{"compound": "polar orthorhombic (Pca21) HfO2 with Ce on 12.5% of the cation sites", "system": "(001) film at -2% biaxial strain, one quasi-random Hf28Ce4O64 cell, uniform polarization reversal through the tetragonal structure", "method": "r2SCAN+rVV10", "remark": "not checked against measurements", "polarization switching barrier [meV per formula unit]": 61.3, "energy of the polarization-reversed state with respect to the starting state, for a fixed dopant arrangement [meV per formula unit]": 5.4, "½ΔP on switching, c-axis component [μC/cm2]": 54.0}
{"compound": "B/Gd co-substituted wurtzite AlN with cation-site fractions of 8.33% B and 8.33% Gd", "system": "zero stress, one Al₄₀B₄Gd₄N₄₈ SQS supercell, coherent switching path through the planar layered-hexagonal structure", "method": "r2SCAN meta-GGA", "remark": "not checked against measurements", "polarization switching barrier [meV per formula unit]": 295.7, "energy of the polarization-reversed state with respect to the starting state, for a fixed dopant arrangement [meV per formula unit]": -6.6}
{"compound": "Be/Hf co-substituted wurtzite AlN with cation-site fractions of 8.33% Be and 8.33% Hf", "system": "zero stress, one Al₄₀Be₄Hf₄N₄₈ SQS supercell, coherent switching path through the planar layered-hexagonal structure", "method": "r2SCAN+rVV10", "remark": "not checked against measurements", "polarization switching barrier [meV per formula unit]": 175.4, "energy of the polarization-reversed state with respect to the starting state, for a fixed dopant arrangement [meV per formula unit]": -5.4, "½ΔP on switching, c-axis component [μC/cm2]": 126.8}
{"compound": "Sc,H-codoped polar orthorhombic Hf₀.₅Zr₀.₅O₂ (Pca2₁) with Sc on 6.25% of cation sites and H on 3.12% of anion sites", "system": "unstressed, one Hf₁₅Zr₁₅Sc₂O₆₂H₂ SQS, uniform polarization inversion, SA-type oxygen displacement across the cation planes, Pbcm structure on the path", "method": "DFT (PBEsol)", "remark": "not checked against measurements", "polarization switching barrier [meV per formula unit]": 143.5, "energy of the polarization-reversed state with respect to the starting state, for a fixed dopant arrangement [meV per formula unit]": 1.0, "½ΔP on switching, c-axis component [μC/cm2]": 65.9}
{"compound": "Y-substituted wurtzite AlN (33.3% cation-site substitution)", "system": "(0001) film, -1% biaxial strain, Al₃₂Y₁₆N₄₈ SQS cell, homogeneous polarization switching via the h-BN-like structure", "method": "HSE06 on r2SCAN+rVV10 geometries", "remark": "not checked against measurements", "polarization switching barrier [meV per formula unit]": 377.1}
{"compound": "Li/Ta co-substituted wurtzite GaN with cation-site fractions of 16.7% Li and 16.7% Ta", "system": "fully relaxed, one Ga₃₂Li₈Ta₈N₄₈ SQS, lowest unconstrained polarization switching pathway found for 48 f.u.", "method": "HSE06 on r2SCAN+rVV10 geometries", "remark": "not checked against measurements", "polarization switching barrier [meV per formula unit]": 61.1}
{"compound": "Ca- and W-codoped o-ZrO₂ (Pca2₁), Ca at 6.25% and W at 6.25% of the cation sublattice", "system": "fully relaxed, one Zr₂₈Ca₂W₂O₆₄ SQS, lowest unconstrained polarization switching pathway found for 32 f.u.", "method": "DFT-LDA", "remark": "not checked against measurements", "polarization switching barrier [meV per formula unit]": 16.9}
{"compound": "La- and Ta-codoped o-HfO₂ (Pca2₁), La at 6.25% and Ta at 6.25% of the cation sublattice", "system": "biaxially strained (+2%) (001) film, single Hf₂₈La₂Ta₂O₆₄ SQS, coherent polarization reversal through the tetragonal structure", "method": "HSE06 on r2SCAN+rVV10 geometries", "remark": "not checked against measurements; the path passes a structure below both polar states; the tetragonal structure is no minimum here, so the path may pass by others", "polarization switching barrier [meV per formula unit]": 30.9}
{"compound": "Ti-alloyed polar Pca2₁ HfO₂ with Ti on 6.25% of cation sites", "system": "film orientation (001), biaxial strain +1%, one Hf₃₀Ti₂O₆₄ SQS, switching path: uniform, polar ↔ spacer layer swap", "method": "r2SCAN+rVV10", "remark": "not checked against measurements; the path passes a structure below both polar states", "polarization switching barrier [meV per formula unit]": 35.1}
{"compound": "polar Pca2₁ phase of Hf₀.₂₅Zr₀.₇₅O₂ with 12.5 cat.% La and compensating vacancies on 3.12% of O sites", "system": "unstressed, one Zr₂₁Hf₇La₄O₆₂ SQS, uniform polarization inversion, SA-type oxygen displacement across the cation planes, Pbcm structure on the path", "method": "r2SCAN+rVV10", "remark": "not checked against measurements; the polar phase is strongly distorted; includes an atom's hop to another site", "polarization switching barrier [meV per formula unit]": 173.6, "energy of the polarization-reversed state with respect to the starting state, for a fixed dopant arrangement [meV per formula unit]": 29.0, "½ΔP on switching, c-axis component [μC/cm2]": 74.9}
{"compound": "Al₀.₇₅Sc₀.₂₅N (wurtzite), Hf content 6.25% of cation sites, compensating cation vacancies 2.08% of cation sites", "system": "(0001) film, -1% biaxial strain, Al₃₂Sc₁₂Hf₃N₄₈ SQS cell, homogeneous polarization switching via the h-BN-like structure", "method": "HSE06 on r2SCAN+rVV10 geometries", "remark": "not checked against measurements", "polarization switching barrier [meV per formula unit]": 255.2}
{"compound": "polar orthorhombic (Pca21) Hf0.5Zr0.5O2 with Er on 6.25% of the cation sites and compensating vacancies on 1.56% of the O sites", "system": "(001) film at 0% biaxial strain, one quasi-random Hf15Zr15Er2O63 cell, lowest unconstrained path found for polarization reversal in 32 formula units", "method": "DFT (PBEsol)", "remark": "not checked against measurements; the path passes a structure below both polar states", "polarization switching barrier [meV per formula unit]": 30.9}
{"compound": "polar Pca2₁ phase of HfO₂ with 6.25 cat.% Y and compensating vacancies on 1.56% of O sites", "system": "biaxially strained (-3%) (001) film, single Hf₃₀Y₂O₆₃ SQS, coherent polarization reversal through the tetragonal structure", "method": "DFT (PBEsol)", "remark": "not checked against measurements", "polarization switching barrier [meV per formula unit]": 62.3, "energy of the polarization-reversed state with respect to the starting state, for a fixed dopant arrangement [meV per formula unit]": 20.0, "½ΔP on switching, c-axis component [μC/cm2]": 57.4}
{"compound": "polar Pca2₁ phase of HfO₂ with 6.25 cat.% Lu and compensating vacancies on 1.56% of O sites", "system": "biaxially strained (-2%) (111) film, single Hf₃₀Lu₂O₆₃ SQS, coherent polarization reversal through the tetragonal structure", "method": "HSE06 on r2SCAN+rVV10 geometries", "remark": "not checked against measurements", "polarization switching barrier [meV per formula unit]": 42.3}
{"compound": "Ca-substituted wurtzite ZnO (8.33% cation-site substitution)", "system": "(0001) film, +1% biaxial strain, Zn₄₄Ca₄O₄₈ SQS cell, homogeneous polarization switching via the h-BN-like structure", "method": "DFT (PBEsol)", "remark": "not checked against measurements", "polarization switching barrier [meV per formula unit]": 173.9, "energy of the polarization-reversed state with respect to the starting state, for a fixed dopant arrangement [meV per formula unit]": 0.0, "½ΔP on switching, c-axis component [μC/cm2]": 76.9}
{"compound": "polar orthorhombic (Pca21) ZrO2 with Zn on 3.12% of the cation sites and compensating vacancies on 1.56% of the O sites", "system": "(001) film at +2% biaxial strain, one quasi-random Zr31ZnO63 cell, uniform polarization reversal with the polar and spacer layers swapping roles", "method": "r2SCAN+rVV10", "remark": "not checked against measurements; the path passes a structure below both polar states", "polarization switching barrier [meV per formula unit]": 17.9}
{"compound": "polar Pca2₁ phase of HfO₂ with 12.5 cat.% Sc and compensating vacancies on 3.12% of O sites", "system": "film orientation (001), biaxial strain +2%, one Hf₂₈Sc₄O₆₂ SQS, switching path: uniform, polar ↔ spacer layer swap", "method": "DFT-LDA", "remark": "not checked against measurements", "polarization switching barrier [meV per formula unit]": 37.2, "energy of the polarization-reversed state with respect to the starting state, for a fixed dopant arrangement [meV per formula unit]": 27.1, "½ΔP on switching, c-axis component [μC/cm2]": 48.2}
{"compound": "polar Pca2₁ phase of Hf₀.₅Zr₀.₅O₂ with 6.25 cat.% Mg and compensating vacancies on 3.12% of O sites", "system": "biaxially strained (0%) (001) film, single Hf₁₅Zr₁₅Mg₂O₆₂ SQS, coherent polarization reversal through the tetragonal structure", "method": "DFT (PBEsol)", "remark": "not checked against measurements; the tetragonal structure is distorted", "polarization switching barrier [meV per formula unit]": 35.6, "energy of the polarization-reversed state with respect to the starting state, for a fixed dopant arrangement [meV per formula unit]": 5.6, "½ΔP on switching, c-axis component [μC/cm2]": 46.3}
{"compound": "polar Pca2₁ phase of HfO₂ with 6.25 cat.% Gd and compensating vacancies on 1.56% of O sites", "system": "film orientation (111), biaxial strain 0%, one Hf₃₀Gd₂O₆₃ SQS, switching path: uniform, polar ↔ spacer layer swap", "method": "DFT-LDA", "remark": "not checked against measurements", "polarization switching barrier [meV per formula unit]": 58.9, "energy of the polarization-reversed state with respect to the starting state, for a fixed dopant arrangement [meV per formula unit]": 19.6, "½ΔP on switching, c-axis component [μC/cm2]": 51.2}
{"compound": "Al- and V-codoped o-ZrO₂ (Pca2₁), Al at 3.12% and V at 3.12% of the cation sublattice", "system": "unstressed, one Zr₃₀AlVO₆₄ SQS, uniform polarization inversion, SA-type oxygen displacement across the cation planes, Pbcm structure on the path", "method": "DFT-LDA", "remark": "not checked against measurements", "polarization switching barrier [meV per formula unit]": 119.1, "energy of the polarization-reversed state with respect to the starting state, for a fixed dopant arrangement [meV per formula unit]": -1.9, "½ΔP on switching, c-axis component [μC/cm2]": 73.0}
{"compound": "Zn/Zr co-substituted wurtzite AlN with cation-site fractions of 8.33% Zn and 8.33% Zr", "system": "(0001) film, +2% biaxial strain, Al₄₀Zn₄Zr₄N₄₈ SQS cell, homogeneous polarization switching via the h-BN-like structure", "method": "r2SCAN+rVV10", "remark": "not checked against measurements", "polarization switching barrier [meV per formula unit]": 230.4, "energy of the polarization-reversed state with respect to the starting state, for a fixed dopant arrangement [meV per formula unit]": -1.4, "½ΔP on switching, c-axis component [μC/cm2]": 114.9}
{"compound": "wurtzite GaN with Zn on 8.33% of the cation sites and Si on 8.33% of the cation sites", "system": "(0001) film at -2% biaxial strain, one quasi-random Ga40Zn4Si4N48 cell, lowest unconstrained path found for polarization reversal in 48 formula units", "method": "DFT-LDA", "remark": "not checked against measurements", "polarization switching barrier [meV per formula unit]": 119.4}
{"compound": "polar Pca2₁ phase of Hf₀.₅Zr₀.₅O₂ with 3.12 cat.% Ba and compensating vacancies on 1.56% of O sites", "system": "biaxially strained (+1%) (001) film, single Zr₁₆Hf₁₅BaO₆₃ SQS, coherent polarization reversal through the tetragonal structure", "method": "r2SCAN+rVV10", "remark": "not checked against measurements; the tetragonal structure is distorted", "polarization switching barrier [meV per formula unit]": 58.2, "energy of the polarization-reversed state with respect to the starting state, for a fixed dopant arrangement [meV per formula unit]": 46.3, "½ΔP on switching, c-axis component [μC/cm2]": 44.1}
{"compound": "wurtzite AlN with Be on 4.17% of the cation sites and Ge on 4.17% of the cation sites", "system": "stress-free, one quasi-random Al44Be2Ge2N48 cell, lowest unconstrained path found for polarization reversal in 48 formula units", "method": "DFT (PBEsol)", "remark": "not checked against measurements", "polarization switching barrier [meV per formula unit]": 89.9}